Calculated properties

PET-OMat-S (machine-learned potential) gives antiperovskite AlCFe3 (-0.75% uniaxial strain along [001]) a strain energy E_s of 0.799 meV/atom and a uniaxial stress σ (positive in tension) of -3.261 GPa.
r2SCAN+rVV10 predicts that WMoS2Te2 (P-6m2) (+1.6% biaxial strain in the (0001) plane) has a strain energy E_s of 6.633 meV/atom and an average of the two in-plane principal stresses (tension taken as positive) of 3.106 GPa.
rigid-ion Morse (force field) gives zirconium germanate (Pmn21, #31) (+1.5% biaxial strain in the (100) plane) a strain energy E_s of 7.250 meV/atom and an average of the two in-plane principal stresses (tension taken as positive) of 6.830 GPa.
SevenNet-0 (machine-learned potential) predicts that AlCCrTi (P3m1, #156) (-1.5% uniaxial strain along [0001]) has a strain energy E_s of 1.590 meV/atom and a uniaxial stress σ (positive in tension) of -2.681 GPa.
PET-OMat-S+D3(BJ) (machine-learned potential) predicts that Na2O6Si2Zn (Fdd2, #43) (+2.25% uniaxial strain along [010]) has a strain energy E_s of 1.453 meV/atom and a uniaxial stress σ (positive in tension) of 1.607 GPa.
PBE predicts that AsLaTe3 (P21/m, #11) (+1.5% uniaxial strain along [100]) has a strain energy E_s of 1.809 meV/atom and a uniaxial stress σ (positive in tension) of 1.238 GPa.
PET-MAD-S 1.6 (machine-learned potential) gives PdPtSi2 (Pmn21, #31) (+2.4% uniaxial strain along [100]) a strain energy E_s of 3.001 meV/atom and a uniaxial stress σ (positive in tension) of 2.672 GPa.
MACE-MPA-0 (machine-learned potential) predicts that ScBa2NbO6 (P4/mmm) (-1.6% biaxial strain in the (001) plane) has a strain energy E_s of 7.518 meV/atom and an average of the two in-plane principal stresses (tension taken as positive) of -5.337 GPa.
rigid-ion Morse (force field) predicts that MgZn4O5 (Cm) (+2% biaxial strain in the (100) plane) has a strain energy E_s of 4.983 meV/atom and an average of the two in-plane principal stresses (tension taken as positive) of 3.414 GPa.
SevenNet-l3i5+D3(BJ) (machine-learned potential) gives ordered CdS0.5Se0.5 (R3m, #160) (-1% biaxial strain in the (0001) plane) a strain energy E_s of 1.314 meV/atom and an average of the two in-plane principal stresses (tension taken as positive) of -0.788 GPa.
PBEsol gives ordered In0.125Ga0.125Al0.75N (Pm, #6) (+2.4% uniaxial strain along [010]) a strain energy E_s of 5.389 meV/atom and a uniaxial stress σ (positive in tension) of 6.483 GPa.
PBE predicts that ordered Ge0.75Si0.25 (R3m, #160) (-3% biaxial strain in the (10-10) plane) has a strain energy E_s of 21.04 meV/atom and an average of the two in-plane principal stresses (tension taken as positive) of -5.122 GPa.
PBE predicts that CuAu-ordered InGaSb2 (P-4m2) (-1.5% biaxial strain in the (110) plane) has a strain energy E_s of 3.026 meV/atom and an average of the two in-plane principal stresses (tension taken as positive) of -0.987 GPa.
SevenNet-l3i5+D3(BJ) (machine-learned potential) predicts that MgCdSn2O6 (R3) (-1.5% biaxial strain in the (11-20) plane) has a strain energy E_s of 3.907 meV/atom and an average of the two in-plane principal stresses (tension taken as positive) of -3.462 GPa.
MS2 gives a nanosheet of SeTeW (+2% biaxial strain in its plane) a strain energy E_s of 10.35 meV/atom and a mean in-plane stress (σ_xx + σ_yy)/2 (negative in compression) of 2.464 N/m.
PET-OMat-S (machine-learned potential) gives GaGd (Cmcm, #63) (-0.5% biaxial strain in the (001) plane) a strain energy E_s of 0.429 meV/atom and an average of the two in-plane principal stresses (tension taken as positive) of -0.546 GPa.